Calculated properties

1. MnPd2Sn (110) surface (Fm-3m), 6.7 Å thick film: r2SCAN+rVV10 density of states within about 0.2 eV of the Fermi energy 0.380 states/eV per atom, largest atomic spin magnetic moment 4.467 μB
2. Zr5RuCo4 (110) surface (P4/mmm), 6.7 Å thick film: PBEsol surface energy per unit area 1.9 J/m^2
3. CuAlSTe (I212121), tin on the aluminum site, on 1 of 8 sublattice sites: r²SCAN cell length a 5.742 Å, b-axis lattice constant 5.719 Å, c 11.28 Å, ⟨d⟩ from the doped site to its 4 NNs 2.732 Å, per-atom volume change ΔV/V0 2.331 %
4. Hf2As (10-10) surface (P-62m), 18.7 Å thick film: HSE12 (remark: doubtful: it includes the strain energy of another functional's geometry) surface energy per unit area 1.4 J/m^2
5. LuCu2O4 (I41/a): r²SCAN total magnetic moment per atom 0.1 μB per atom
6. Li2PdBr6 (P-31m), free-standing 2D crystal, 1-layer: r²SCAN (remark: doubtful: it includes the strain energy of another functional's geometry) formation enthalpy -1.1 eV atom⁻¹
7. LiC2HO2 (010) surface (P-1), 9.4 Å thick film: HISS theoretical direct gap Eg,dir 5.365 eV
8. HfZrTi4N6 (Cm): PBEsol theoretical band gap 0.0 eV
9. CuSnO3 (Pmma): HSE06+D3(BJ) largest atomic spin magnetic moment 0.777 μB
10. NiPbF6 (10-10) surface (R-3), 4.5 Å thick film: PBEsol largest atomic spin magnetic moment 1.646 μB
11. SrZrSe3 (Pnma): HSE06 theoretical band gap 0.9 eV
12. Na2PdCrF7 (Imma): r²SCAN (remark: doubtful: the run may have ended in a false, metastable or unconverged electronic or spin state) largest atomic spin magnetic moment 0.895 μB